When the (11-20) facet of cobalt rhodium fluoride (CoRhF6) (R-3) (slab thickness = 7.4 Å) is calculated with r2SCAN, the magnetic moment per atom is 0.50 μB/atom.
When the Ti-Ta-Al compound Ti4TaAl5 (P2/m) is calculated with r²SCAN+SOC, the mean atomic volume is 16.1 Å³/atom.
We ran r2SCAN on Na4NpO5 (I4/m) (remark: doubtful) and found that its c44 is 46.10 GPa, its Poisson's ratio (Hill) is 0.215, its aggregate compressional wave velocity VP is 4.548 km/s, its speed of sound (shear waves, polycrystal) is 2.740 km/s and its elastic Debye temperature θD is 385.0 K.
When the (101) facet of Sc-Au-In compound Sc5Au4In (P4/mmm) (slab thickness = 6.6 Å) is calculated with r²SCAN+SOC, the electronic density of states near the Fermi level (within about 0.2 eV) is 0.702 states/eV per atom.
When indium aluminum gallium phosphide (In3AlGaP5) (Pm) is calculated with GFN1-xTB (tight binding), the enthalpy of mixing ΔH_mix from the R3m end members In3Al2P5 and In3Ga2P5 is -12.86 meV atom⁻¹.
We ran PBEsol+SOC on the (100) surface of Fe3Ir (Pmmn) (4.0 Å film) and found that its surface energy per unit area is 2.85 J m-2.
We ran PBEsol on the (10-10) facet of Hf-Ni-Zn-Al compound Hf2Ni4ZnAl (P-3m1) (slab thickness = 10.5 Å) and found that its electronic density of states near the Fermi level (within about 0.2 eV) is 0.578 states/eV per atom.
We ran HSE06 on the (110) facet of strontium silicide (Sr2Si) (Pnma) (slab thickness = 4.3 Å) (remark: doubtful) and found that its calculated direct band gap is 0.359 eV.
We ran PBEsol on Sb substituting for Te (4-fold site) in Sc2Te3 (P-1) (1 in 18) and found that its a-axis lattice constant is 4.037 angstrom, its unit-cell edge length b is 7.118 angstrom, its length of lattice vector c is 10.19 angstrom, its doped-site bond distance d_avg, averaged over the 4 nearest neighbours is 2.876 angstrom and its change in average atomic volume is -0.456 %.
We ran r2SCAN on calcium ruthenium arsenide (CaRu2As2) (I4/mmm) and found that its a-axis lattice constant is 4.183 angstrom, its length of lattice vector c is 10.37 angstrom, its crystallographic density Dx is 7.179 g/cm3, its mean nearest-neighbour distance is 2.585 angstrom and its minimum distance between any two atoms is 2.414 angstrom.
We ran mBEEF on a (0001)-oriented D019 MoIr3 surface (slab thickness = 8.7 Å) and found that its electronic density of states near the Fermi level (within about 0.2 eV) is 0.725 states/eV per atom.
When a neutral vacancy on the Mo sublattice (V_{Mo}) (site 2 of 4) in Mo2S3Se (R3m) (36-atom supercell, elemental reference states) is calculated with r²SCAN+D3(BJ), the energy of formation is 6.02 eV.
We ran r²SCAN+SOC on the (100) surface of WTi3Mo2C6 (C2/m) (13.7 Å film) (remark: doubtful: it includes the strain energy of another functional's geometry) and found that its surface energy per unit area is 3.14 J m-2.
When Sr2TeBr2 (P-3m1) is calculated with HSE06, the mean atomic volume is 38.3 Å³/atom.
We ran HSE06 on Al6PAs5 (C2) and found that its mean atomic volume is 22.5 Å³/atom.
When the (11-20) surface of ScO (R-3m) (6.6 Å film) is calculated with r2SCAN, the vacuum work function is 2.63 eV.